Calculations on one Xe atom in amorphous SiBCN containing 8 atomic percent hydrogen (modeled as Si₂₈B₂₄N₅₄C₈H₁₀) (bottleneck geometry for a single cell: centre to nearest atom of the empty glass 1.73 Å, shortest guest–glass separation Xe···H 2.35 Å) with PBE0-D3(BJ) on r2SCAN+rVV10 geometries (remark: not checked against measurements; the glass is a bond-switching model; bonds of the glass change; what the saddle joins is unconfirmed; a structure isn't fully relaxed; the barrier is only a lower bound for its path; one of the path's saddles is unconfirmed, so the barrier may be too low) yield a barrier to permeation (highest point of the easiest path through the glass, relative to the free gas) of 5.49 eV.
Calculations on an In atom (with a share of the trapped electrons; neighbours O at 2.11, 2.18, 2.24, 2.33 and 2.38 Å; nearest metal Ga at 2.65 Å; 1.95 Å from the defect) at an O vacancy with one H 2.9 Å away (charge -1; as H on metal; the missing O was bonded to 2 In, 1 Ga and 1 Zn; the metals nearest to the vacant site are Ga at 1.6 Å, In at 1.9 Å, Zn at 2.3 Å, In at 2.3 Å and Zn at 3.0 Å) in amorphous In-Ga-Zn oxide (In:Ga:Zn = 2:1:1) with DFT-r2SCAN (remark: a learned potential made the glass; it may ionize in a larger cell; metals trap two of the electrons, and in HSE06 such forms are almost never as stable as charge +1) yield a gain of s electrons in the atom's sphere (relative to the same atom without the defect) of 0.09.